Calculated properties

According to LAK on r²SCAN geometries, ZnSe (F-43m) with 6.25% of the Se atoms replaced by I (1.4×10²¹ cm⁻³) (regularly spaced neutral dopants, constrained to the pristine r2SCAN cell, no SO coupling) (remark: not checked against measurements) has a number of conduction electrons per impurity atom of 1.
At the r²SCAN ΔSCF level, a Ga atom (neighbours O at 1.86, 1.93, 2.01 and 2.02 Å; H at 1.64 Å; nearest metal Zn at 3.11 Å; 1.64 Å from the defect) at interstitial H (charge -1; as H on metal; nearest metals Ga at 1.6 Å, In at 2.2 Å, Zn at 2.6 Å, Zn at 2.7 Å and Ga at 3.6 Å) in amorphous In-Ga-Zn-O (In:Ga:Zn = 1:1:2) (remark: not checked against measurements; a learned potential made the glass; usually not the lowest form at this charge; includes a lasting rearrangement of the glass; without the cell's charged background, about 0.2 eV higher per unit of positive charge) shows a Ga 2p core-level shift (CLS) from the mean Ga binding energy in the pristine film of -0.20 eV.